Crystal & Symmetry & System & Functional & Remark & Result \\
\hline
gaseous NHBr & - & name: bromohydridonitrogen & PBE0-D3(BJ)//ωB97X-D3(BJ) & not checked against measurements & vertical ionization energy 10.46 eV; vertical electron affinity 1.11 eV; adiabatic electron affinity (the anion is in loosely held pieces) 1.51 eV; anion vertical detachment energy (the anion is in loosely held pieces) 3.78 eV \\
the aqueous equilibrium [Sb(OH)6]⁻ + H2O2 ⇌ [Sb(HO2)(OH)5]⁻ + H2O & - & ligand, in any protonation state: peroxide & PBE0-D3(BJ)/SMD//B3LYP-D4 with no outer waters & not checked against measurements, and ωB97M-V/SMD's mean absolute error on binding constants is 8.1 log units & log10 of the equilibrium constant at 25 °C -0.2 \\
amorphous oxide of In and Ga in the atomic ratio 3:1 & - & O atom (bonded to 3 In and 1 Ga; 2.95 Å from the defect) at interstitial H (charge -1; as a hydroxyl; nearest metals In at 2.6 Å, Ga at 2.6 Å, In at 2.8 Å, In at 2.8 Å and In at 3.1 Å) & HSE06 on r2SCAN geometries & such values missed their lab check; a learned potential made the glass; it may ionize in a larger cell; metals trap two of the electrons, and in HSE06 such forms are almost never as stable as charge +1; includes a lasting rearrangement of the glass & quadrupole coupling C_Q of ¹⁷O 1.09 MHz \\
bond scission of adsorbed WO(C2H5)Cl3 that gives WO(C2H4)Cl3* and H* on tungsten (110) & - & - & harmonic transition-state theory on optB88-vdW//rev-vdW-DF2 & the same calculation in rev-vdW-DF2 missed its lab check on barriers & log10 of the forward rate constant in s⁻¹ (200 °C) 4.8; log10 of the forward rate constant in s⁻¹ (300 °C) 5.9; log10 of the forward rate constant in s⁻¹ (400 °C) 6.7 \\
a-In–Ga–Zn–O with cation ratio In:Ga:Zn = 4:1:1 & - & hydroxyl's O at interstitial H (charge +1) & r2SCAN & such values missed their lab check; a learned potential made the glass; some sites aren't minima in HSE06; some sites include a lasting rearrangement of the glass & size of the quadrupole coupling C_Q of ¹⁷O (mean over the 5 sites where it's bonded to 3 In) 5.11 MHz \\
elementary step CH2CH* → C2H2* + H* at the Al/Ir-terminated (110) surface of IrAl & - & - & RPBE//rev-vdW-DF2 & - & activation barrier from the adsorbed reactant 0.58 eV \\
CoSi & P213 & free-standing 1.1 nm thick (100) film, 20 atomic layers, both faces Co/Si-terminated and cut 0.87 Å above the next Co/Si layer & RPBE on rescaled r2SCAN geometries & this method missed its lab check on elements' work functions & work function 4.43 eV \\
perovskite NdLuO3 & - & stress-free, space group Pnma, pseudocubic axes a ≤ b ≤ c, single domain at 0 K and fixed strain & r2SCAN+rVV10 with PBEsol's Born charges and ε∞ & not checked against measurements & permittivity between fields of ±1 MV/cm (along c) 27.8; polarization induced by 1 MV/cm (along c) 2.37 μC/cm²; energy density stored at 1 MV/cm (along c) 1.19 J/cm³ \\
one chlorine atom incorporated on the silicon sublattice in the outermost plane of the silicon-terminated (011) face of PtSi & - & Cl relaxes to an off-site position, axes chosen so that b < a < c & rev-vdW-DF2 & metastable, as the impurity lies lower away from the site & height of Cl above the clean surface's top atoms 1.07 Å; displacement of Cl from the lattice site 2.03 Å; distance from Cl to the nearest Pt 2.46 Å; Bader charge of Cl -0.43 e; largest displacement of a host atom 0.29 Å \\
disilicon dinitride oxide (Si2N2O) & Cmc2_1 & oxygen–silicon divacancy (V_{O}–V_{Si}), charge -1, spin 1/2, about C1 symmetry, nucleus: N with 2 Si at 1.63 Å, 2.98 Å from the atom with the most spin & HSE06 & - & isotropic ¹⁴N hyperfine coupling a 17.9 MHz; axial ¹⁴N hyperfine coupling b (A∥ = a + 2b) 3.12 MHz; quadrupole coupling eQVzz/h of ¹⁴N -1.32 MHz; field-gradient asymmetry η 0.52; net spin on the atom (in its Voronoi cell) 0.063 electrons; net s spin on the atom (in its PAW sphere) 0.007 electrons \\
dissociation of an isolated HfHCl molecule into HfH and Cl⁻ upon capture of a free electron & - & - & CCSD(T)//ωB97X-D3(BJ) & not checked against measurements & thermochemical threshold energy at 0 K 1.60 eV \\
h-boron nitride & P6_3/mmc & nitrogen-site bromine (Br_{N}) & r2SCAN+rVV10 with HSE06 band edges & an unsure finite-size correction; the host's gap may be too narrow & transition level above valence band (+2/+1) 1.91 eV; transition level below conduction band (+2/+1) 3.60 eV \\